Computed values

LiSrP (P4/nmm); GAM (remark: doubtful); mean electronic relative permittivity: 8.121; long-wavelength refractive index (mean over directions): 2.850
CsAgS (P4/nmm); DFT-PBEsol (remark: doubtful); mean electronic relative permittivity: 6.158; long-wavelength refractive index (mean over directions): 2.482